[ωB97M-V/SMD//B3LYP-D4] aqueous VO(OH)2-OVO(OH)2 + HF + H3O⁺ reaction (V–O cleavage, V2O5 cluster model), 3 further explicit waters, etchant at 1 mol/L, its parts already together, a path on which the metal first binds the new group (remark: this method missed its lab check; includes the metal's uptake of water; the metal may hold too few waters; forms with a further bridge, which can be much lower, were left out): Gibbs energy of the intermediate relative to the separated reactants (with the bond whole and a new group other than water on the metal, 25 °C) = 11.0 kJ/mol
[ωB97M-V/SMD//B3LYP-D4] the aqueous cleavage of the Si-Si bond of Si(OH)3-SiH3 (a cluster model of silicon) by H3PO4, 3 further explicit waters, etchant at 1 mol/L, associative path (remark: this method missed its lab check): Gibbs energy of the intermediate relative to the separated reactants (adduct, 25 °C) = 50.8 kJ/mol
[ωB97M-V/C-PCM//B3LYP-D4] hydrolytic cleavage in water of the silicon–fluorine bond on a halogen-etched silicon surface modeled as a Si(SiH3)3–F cluster, 6 further explicit waters, in pure water, associative path (remark: this method missed its lab check): Gibbs energy of the intermediate relative to the separated reactants (adduct, 25 °C) = 67.4 kJ/mol
[PBE0-D3(BJ)/SMD//B3LYP-D4] the aqueous cleavage of the Ga-N bond of Ga(OH)2(H2O)-NHGa(OH)2(H2O) (a cluster model of GaN) by NH3, 3 further explicit waters, etchant at 1 mol/L, a path on which the metal first binds the new group (remark: this method missed its lab check; includes the metal's uptake of water; the metal may hold too few waters; forms with a further bridge, which can be much lower, were left out): Gibbs energy of the intermediate relative to the separated reactants (with the bond whole and a new group other than water on the metal, 25 °C) = -19.1 kJ/mol
[LC-ωPBE-D3(BJ)/SMD//B3LYP-D4] wet chemical oxidation of the Si-Sn bond in SiGeSn (cluster model SiH2(OH)-SnH3) by HO2⁻ in water, 3 further explicit waters, etchant at 1 mol/L, multistep oxidation (remark: this method missed its lab check): Gibbs energy of the intermediate relative to the separated reactants (adduct, 25 °C) = 11.0 kJ/mol, Gibbs energy of the second transition state relative to the separated reactants (Sn-O forms, Si-Sn breaks, O-O breaks and H transfer, 25 °C) = 31.6 kJ/mol
[ωB97M-V/C-PCM//B3LYP-D4] aq. Br2 oxidation of GaCl2(H2O)-AsH2 (Ga-As bond, GaAs cluster model), 3 further explicit waters, etchant at 1 mol/L, multistep oxidation (remark: this method missed its lab check; includes the metal's uptake of water; the metal may hold too few waters): Gibbs energy of the intermediate relative to the separated reactants (with the bond whole and no new group other than water on the metal after the oxidant has split, 25 °C) = -155.8 kJ/mol
[PBE0-D3(BJ)/SMD//B3LYP-D4] HF2⁻-mediated aqueous-phase cleavage of the Si-O bond at Si(OH)2-O in the ring Si(OH)2O(SiH2O)4, standing for SiO2, 3 further explicit waters, etchant at 1 mol/L, associative path (remark: this method missed its lab check): Gibbs energy of the intermediate relative to the separated reactants (adduct, 25 °C) = 22.7 kJ/mol
[LC-ωPBE-D3(BJ)/SMD//B3LYP-D4] Si–Si bond cleavage in the silicon cluster model SiHF2-SiH3 by OH⁻ in the presence of N(CH3)4⁺ in aqueous solution, 3 further explicit waters, etchant at 1 mol/L, its parts already together, associative path (remark: this method missed its lab check): Gibbs energy of the intermediate relative to the separated reactants (adduct, 25 °C) = -62.3 kJ/mol, Gibbs energy of the second transition state relative to the separated reactants (Si-Si breaks and H transfer, 25 °C) = 7.3 kJ/mol, Gibbs energy of the product complex relative to the separated reactants (25 °C) = -165.5 kJ/mol